Simulation summary

Mo₄S₅Se₃ (P3m1, No. 156), bismuth atom occupying a molybdenum lattice site (site 1 of 4), 1 in 12 by PBE+D3(BJ) -> calculated gap between filled and empty levels 0.000 eV
NiAs-type MgTe (P63/mmc), (10-10) surface, 14.7 Å film by DFT-LDA -> electron affinity 4.61 eV
Sb₄SSe₂Te₃ (Cm, No. 8), ultrathin sheet, 2 layers by r2SCAN+rVV10 -> calculated smallest direct gap 0.372 eV
(110)-oriented HfTiSi₄ surface (F222, No. 22), 8.4 Å film by r2SCAN meta-GGA -> calculated band gap 0.00 eV
Zr₂SSe₃ (Cm, No. 8), ultrathin sheet, 3 layers by rev-vdW-DF2 (remark: doubtful) -> mean electron effective mass 0.39 m_e
(100)-oriented HfThSi₂O₈ surface (I-4m2, No. 119), 6.9 Å film by r2SCAN meta-GGA -> mean distance to the nearest neighbour 1.726 Å, distance between the film's outermost nuclei 5.922 Å, shortest distance between two atoms 1.592 Å
(11-20)-oriented InGaAsP surface (P3m1, No. 156), 6.2 Å film by DFT-LDA -> ionization energy 5.61 eV
Ni₂PAs (P-6m2, No. 187) by PET-OMat-S (machine-learned potential) -> bulk modulus 150 GPa